Simulation summary

Within r²SCAN ΔSCF on r²SCAN+rVV10 geometries, a C atom (in C5MoO5; bonded to O and Mo, and to 3 Co of the surface; one of 2 alike) of reacted Mo(CO)6 (split into C5MoO5 (on Co) and CO (on Co)) on bare Co(0001) (coverage 1.19 per nm²) (remark: not checked against measurements; other products may be lower) is found to have a core-level C 1s binding-energy shift (relative to C bonded to O and Mo in gaseous hexacarbonylmolybdenum, after adding the adsorbate-free surface's work function) of -3.24 eV, an initial-state part of the C 1s shift (relative to C bonded to O and Mo in gaseous hexacarbonylmolybdenum, after adding the adsorbate-free surface's work function) of -0.02 eV and a final-state (screening) part of the C 1s shift (relative to C bonded to O and Mo in gaseous hexacarbonylmolybdenum, after adding the adsorbate-free surface's work function) of -3.22 eV.